Computed values

1. cubic In5S4 (Pa-3): hybrid DFT (HSE06) theoretical band gap 0.61 eV
2. tetragonal ZnCoFe2N (P4/mmm): DFT (r2SCAN) EFG tensor eigenvalue Vzz for Fe -8.44 ×10²¹ V/m², ηQ(Fe) 0.13, EFG tensor eigenvalue Vzz for Co -5.59 ×10²¹ V/m², ηQ(Co) 0.00, magnitude of e²qQ/h at the Co site 56.8 MHz, highest NQR transition frequency for Co 12.2 MHz
3. TaWB2 (Pmc21): DFT (r2SCAN) density of states at the Fermi level with spin-orbit coupling 0.34 per eV per atom, cohesive energy per atom with spin-orbit coupling (SOC) 7.50 eV/atom
4. monoclinic TaLi5O5 (C2/m): DFT (r2SCAN) ratio of bulk modulus to shear modulus 1.47, vl 6.76 km/s, shear sound velocity 4.04 km/s, average sound speed v_avg 4.47 km/s, characteristic Debye temperature Θ 624 K, κL,min 1.8 W m⁻¹ K⁻¹